Formula  System  Method  Remark  Absorption energy (O taken from gaseous H2O minus H2, negative if exothermic) [eV]
subsurface O interstitial at the Al-terminated NiAl(100) surface  1.5 × 10¹⁴ O atoms/cm², most stable position down to a depth of 2.15 Å  RPBE on rescaled rev-vdW-DF2 geometries  the same calculation in rev-vdW-DF2 missed its lab check on pure metals; the clean slab may be magnetic  1.24